- third transition state in the aqueous cleavage of the Si-Si bond of SiH2(OH)-SiH2PH2 (a cluster model of phosphorus-doped silicon) by HF2⁻, 3 further explicit waters, etchant at 1 mol/L, associative path; at this point: 3 H transfers: ωB97M-V/SMD//B3LYP-D4 IAO charge on the central Si atom 1.41 e, IAO-derived partial atomic charge on the Si being displaced 0.01 e
- second transition state in the aqueous cleavage of the Si-Si bond of SiH2(OH)-Si(SiH3)(GeH3)2 (a cluster model of SiGe) by water, 3 further explicit waters, in pure water, direct path with no adduct; at this point: H transfer: ωB97M-V/SMD//B3LYP-D4 IAO charge on the central Si atom 1.39 e, IAO-derived partial atomic charge on the Si being displaced -0.30 e
- the second intermediate in the aqueous cleavage of the Si-Si bond of SiH2(SiH3)-SiH3 (a cluster model of silicon) by water (helped by NH3), 3 further explicit waters, etchant at 1 mol/L, associative path; at this point: with the bond broken and a new group on the center: ωB97M-V/SMD//B3LYP-D4 IAO charge on the central Si atom 0.84 e, IAO-derived partial atomic charge on the Si being displaced -0.19 e, Si-O WBO (newly formed bond) 0.74
- the second transition state in the aqueous cleavage of the Si-Si bond of SiH3-SiH3 (a cluster model of silicon) by water (helped by F⁻), 3 further explicit waters, etchant at 1 mol/L, direct path with no adduct; at this point: 3 H transfers: ωB97M-V/SMD//B3LYP-D4 IAO charge on the central Si atom 1.01 e, IAO-derived partial atomic charge on the Si being displaced -0.05 e
- third intermediate in the aqueous cleavage of the Si-Ge bond of SiH2F-GeH3 (a cluster model of SiGe) by F⁻, 3 further explicit waters, etchant at 1 mol/L, associative path; at this point: with the bond broken and a new group on the center: ωB97M-V/SMD//B3LYP-D4 IAO charge on the central Si atom 1.46 e, IAO-derived partial atomic charge on the Ge being displaced -0.36 e, Si-O WBO (newly formed bond) 0.39
- the third transition state in the aqueous cleavage of the Si-Si bond of Si(OH)3-SiH3 (a cluster model of silicon) by OH⁻, 6 further explicit waters, etchant at 1 mol/L, associative path; at this point: H transfer: ωB97M-V/SMD//B3LYP-D4 IAO charge on the central Si atom 1.90 e, IAO-derived partial atomic charge on the Si being displaced -0.08 e
- second transition state in the aqueous cleavage of the Si-Ge bond of SiH-Ge at a corner of a ten-atom cage cut from silicon and capped with H, as on a (111) face, with Si elsewhere (a cluster model of SiGe) by OH⁻, 3 further explicit waters, etchant at 1 mol/L, direct path with no adduct; at this point: H transfer: ωB97M-V/SMD//B3LYP-D4 IAO charge on the central Si atom 0.71 e, IAO-derived partial atomic charge on the Ge being displaced -0.16 e
- the second intermediate in the aqueous cleavage of the Si-Sb bond of SiH2(OH)-SbH2 (a cluster model of antimony-doped silicon) by F⁻, 3 further explicit waters, etchant at 1 mol/L, associative path; at this point: with the bond broken and a new group on the center: ωB97M-V/SMD//B3LYP-D4 IAO charge on the central Si atom 1.44 e, IAO-derived partial atomic charge on the Sb being displaced -0.59 e, Si-F WBO (newly formed bond) 0.60
- third transition state in the aqueous cleavage of the Si-Ge bond of Si(GeH3)(OH)2-GeH3 (a cluster model of SiGe) by HF with acetic acid, 3 further explicit waters, etchant at 1 mol/L, its parts already together, associative path; at this point: 2 H transfers: ωB97M-V/SMD//B3LYP-D4 IAO charge on the central Si atom 1.61 e, IAO-derived partial atomic charge on the Ge being displaced -0.21 e
- second transition state in the aqueous cleavage of the Si-Si bond of Si(BH3⁻)(SiH3)(OH)-SiH3 (a cluster model of silicon with boron) by HF2⁻, 3 further explicit waters, etchant at 1 mol/L, direct path with no adduct; at this point: 3 H transfers: ωB97M-V/SMD//B3LYP-D4 (remark: continuum solvation is poor at so high a charge) IAO charge on the central Si atom 1.23 e, IAO-derived partial atomic charge on the Si being displaced -0.03 e
- the third transition state in the aqueous cleavage of the Si-Si bond of Si(BH3⁻)(SiH3)(OH)-SiH3 (a cluster model of silicon with boron) by OH⁻, 3 further explicit waters, etchant at 1 mol/L, associative path; at this point: H transfer: ωB97M-V/SMD//B3LYP-D4 (remark: continuum solvation is poor at so high a charge) IAO charge on the central Si atom 1.18 e, IAO-derived partial atomic charge on the Si being displaced 0.00 e
- second intermediate in the aqueous cleavage of the Si-Si bond of Si(OH)3-SiH3 (a cluster model of silicon) by OH⁻, 1 further explicit water, etchant at 1 mol/L, associative path; at this point: with the bond broken and a new group on the center: ωB97M-V/SMD//B3LYP-D4 IAO charge on the central Si atom 1.95 e, IAO-derived partial atomic charge on the Si being displaced -0.28 e
- third intermediate in the aqueous cleavage of the Si-Si bond of SiH2F-SiH3 (a cluster model of silicon) by HF2⁻, 3 further explicit waters, etchant at 1 mol/L, associative path; at this point: with the bond broken and a new group on the center: ωB97M-V/SMD//B3LYP-D4 IAO charge on the central Si atom 1.49 e, IAO-derived partial atomic charge on the Si being displaced -0.27 e
- intermediate in the aqueous cleavage of the Si-Si bond of Si(SiH3)2(OH)-SiH3 (a cluster model of silicon) by water (helped by F⁻), 3 further explicit waters, etchant at 1 mol/L, direct path with no adduct; at this point: with the bond broken and a new group on the center: ωB97M-V/SMD//B3LYP-D4 IAO charge on the central Si atom 1.02 e, IAO-derived partial atomic charge on the Si being displaced -0.27 e
- second intermediate in the aqueous cleavage of the Si-Si bond of Si(SiH3)2(OH)-SiH3 (a cluster model of silicon) by H2F3⁻, 3 further explicit waters, etchant at 1 mol/L, associative path; at this point: with the bond broken and a new group on the center: ωB97M-V/SMD//B3LYP-D4 IAO charge on the central Si atom 1.09 e, IAO-derived partial atomic charge on the Si being displaced -0.24 e, Si-F WBO (newly formed bond) 0.59
- the intermediate in the aqueous cleavage of the Si-Si bond of SiH(OH)2-SiH3 (a cluster model of silicon) by water, 3 further explicit waters, in pure water, direct path with no adduct; at this point: with the bond broken and a new group on the center: ωB97M-V/SMD//B3LYP-D4 IAO charge on the central Si atom 1.69 e, IAO-derived partial atomic charge on the Si being displaced -0.26 e
- the second intermediate in the aqueous cleavage of the Si-Si bond of Si(SiH3)2(OH)-SiH3 (a cluster model of silicon) by HF2⁻, 2 further explicit waters, etchant at 1 mol/L, associative path; at this point: with the bond broken and a new group on the center: ωB97M-V/SMD//B3LYP-D4 IAO charge on the central Si atom 1.10 e, IAO-derived partial atomic charge on the Si being displaced -0.26 e, Si-F WBO (newly formed bond) 0.58
- the second intermediate in the aqueous cleavage of the Si-Si bond of SiF2-Si on an edge of a ten-atom cage cut from silicon and capped with H, as on a (100) face (a cluster model of silicon) by water, 3 further explicit waters, in pure water, associative path; at this point: with the bond broken and a new group on the center: ωB97M-V/SMD//B3LYP-D4 IAO charge on the central Si atom 1.65 e, IAO-derived partial atomic charge on the Si being displaced -0.37 e, Si-O WBO (newly formed bond) 0.78
- second intermediate in the aqueous cleavage of the Si-Si bond of SiH(OH)-SiH2 in the ring SiH(OH)(SiH2)4 (a cluster model of amorphous silicon) by F⁻, 3 further explicit waters, etchant at 1 mol/L, associative path; at this point: with the bond broken and a new group on the center: ωB97M-V/SMD//B3LYP-D4 IAO charge on the central Si atom 1.29 e, IAO-derived partial atomic charge on the Si being displaced -0.35 e, Si-F WBO (newly formed bond) 0.59
- intermediate in the aqueous cleavage of the Si-C bond of Si(OH)3-CH2SiH3 (a cluster model of SiC or SiCO) by HF, 4 further explicit waters, etchant at 1 mol/L, dissociative path; at this point: with the bond broken and nothing in its place: ωB97M-V/SMD//B3LYP-D4 IAO charge on the central Si atom 1.89 e, IAO-derived partial atomic charge on the C being displaced -0.89 e